Simulation summary

With HSE06 on r2SCAN geometries, we obtain for amorphous Ga-Zn oxide (Ga:Zn = 5:1) (defect-free) (remark: such values missed their lab check; a learned potential made the glass) a mean size of the quadrupole coupling C_Q of ¹⁷O (mean over 8 quenched samples) of 5.11 MHz, a mean size of the quadrupole coupling C_Q of ¹⁷O (lowest of 8 quenched samples) of 4.93 MHz, a mean size of the quadrupole coupling C_Q of ¹⁷O (highest of 8 quenched samples) of 5.39 MHz, a scatter (1σ) of the mean size of the quadrupole coupling C_Q of ¹⁷O (over 8 quenched samples) of 0.17 MHz, a mean size of the quadrupole coupling C_Q of ⁶⁷Zn (mean over 8 quenched samples) of 21.2 MHz and a mean size of the quadrupole coupling C_Q of ⁶⁷Zn (lowest of 8 quenched samples) of 18.3 MHz.

Calculations on MoO adsorbed on Si-terminated Mo3Si(110) with 14.8 × 10¹⁴ atoms/cm² of predeposited Si (cell cross-section 1.35 nm^2) with r2SCAN+rVV10//rev-vdW-DF2 (remark: the same calculation in rev-vdW-DF2 missed its lab check on clean surfaces; the surface itself rearranges; an adsorbed state may be short-lived; the layer has a lower arrangement that the search missed) yield a formation energy (against Mo(s), H2O(g) and H2(g)) of -0.48 eV and a change in adsorption energy from the clean surface (positive if weaker) of -0.49 eV.

With RPBE//r2SCAN+rVV10, we obtain for the reaction Ge-H* + WF6 → Ge-WF5* + HF (ligand exchange on a hydrogen-ended surface) on Ge(111) saturated with one H on every outermost Ge atom (periodic surface cell, 1.25 nm²) (remark: not checked against measurements) an activation barrier (from the adsorbed state) of 2.14 eV, a transition-state energy (relative to the separated reactants) of 2.22 eV, a reverse barrier (from the adsorbed products) of 0.54 eV and an overall barrier (largest rise from any state to a later one, desorption included) of 2.22 eV.

Calculations on GaInO4Zn (No. 160) (modeled as an ordered structure, oxygen site surrounded by 1 Zn and 3 In atoms) with r2SCAN yield an on-site force constant of O (softest direction) of 9.9 eV/Å², an on-site force constant of O (intermediate direction) of 9.9 eV/Å² and an on-site force constant of O (stiffest direction) of 16.4 eV/Å².

Calculations on Si–O bond cleavage in Si(OH)F2-OSiH3 (a cluster model of SiO2) by OH⁻ in aqueous solution (no extra explicit H2O, [etchant] = 1 M, associative mechanism) with ωB97M-V/SMD//B3LYP-D4 (remark: this method missed its lab check; with so few waters the barrier may be far off) yield a Gibbs energy barrier at 25 °C (largest rise from the reactants or any minimum reached first) of 70.3 kJ/mol and a log10 of the Eyring rate per bond in s⁻¹ (25 °C, 1 mol/L of etchant) of 0.5.

Calculations on the bound F–vacancy pair, with the vacancy on the Ta site, in B2Ta (No. 191) (F with 1 B neighbours, host B displaced off lattice sites, vacancy formation included, F from HF releasing H2, removed Ta referenced to the pure element) with r2SCAN (remark: not checked against measurements; the real crystal is probably full of vacancies, unlike this ideal one) yield a solution energy (without zero-point energy) of 2.54 eV and a solution energy (with zero-point energy) of 2.52 eV.

Calculations on Pd in place of one Si atom 1.5 Å below the Si-terminated CoSi2(111) surface (Pd relaxes off the site) with rev-vdW-DF2 (remark: this method missed its lab check on pure metals; the thin clean slab is slightly more stable with its upper planes slid) yield a substitution energy (Pd taken from solid Pd, Si returned to solid Si) of 0.62 eV and a segregation energy (from the like site 6.1 Å deep, negative if this site is favored) of -0.15 eV.

With binary-encounter-Bethe (BEB) theory on G0W0 levels//ωB97X-D3(BJ), we obtain for gaseous V(SiH3)3 (name: tris(silyl)vanadium) (remark: not checked against measurements) a total electron-impact ionization cross section at 8 eV of 0.129 Å², a total electron-impact ionization cross section at 10 eV of 1.09 Å², a total electron-impact ionization cross section at 12 eV of 2.48 Å², a total electron-impact ionization cross section at 15 eV of 5.72 Å², a total electron-impact ionization cross section at 20 eV of 10.8 Å² and a total electron-impact ionization cross section at 30 eV of 16.8 Å².

Calculations on an N vacancy in the near-interface region of Si3N4 on polar-face Al0.25Ga0.75N (5.9 Å into the Al0.25Ga0.75N from interface 2, the N face, (000-1), of Al0.25Ga0.75N against Si3N4, at a site bonded to 2 Al + 2 Ga, Fermi level at the VBM of Al0.25Ga0.75N, against N2 molecules) with HISS (remark: one site in one model; not checked against measurements) yield a formation energy (charge +1) of 1.57 eV, a formation energy (charge 0) of 5.49 eV and a formation energy (charge -1) of 9.51 eV.

Calculations on CH3 adsorbed on Si-terminated IrSi(011) (axes b < a < c) precovered with 12.7 Si per nm² (cell cross-section 1.57 nm^2) with r2SCAN+rVV10//rev-vdW-DF2 (remark: the same calculation in rev-vdW-DF2 missed its lab check on clean surfaces) yield an adsorption energy (negative if bound) of -2.78 eV and a change in adsorption energy from the clean surface (positive if weaker) of -0.07 eV.

With r2SCAN ΔSCF on r2SCAN+rVV10 geometries, we obtain for a surface Ga atom (bonded to 3 O, and to Cl of the adsorbate; level with the adsorbate-free surface's top heavy atom; one of 2 alike) beside intact adsorbed HfCl4 on clean (010) surface of β-Ga2O3 (adsorbate coverage of 0.73 per nm²) (remark: its lab check passed, but had no case like this; the surface is metastable, as it has a lower form; its calibration, in a metal, may not carry over; at best metastable, as a reacted form is lower; a bond of the surface opens) a core-level Ga 2p3/2 binding energy (from the vacuum level of the adsorbate-free surface, calibrated to one measured line) of 1123.84 eV.

With r2SCAN, we obtain for interstitial hydrogen in amorphous indium tin zinc oxide (In:Sn:Zn = 4:1:1) (charge state -1, H bonded to Sn (1.70 Å), closest O 2.30 Å away from H) (remark: a learned potential made the glass; this method's wavenumbers just missed their lab check) a highest harmonic wavenumber of H of 1951 cm-1 and a Bader charge of H of -0.33 e.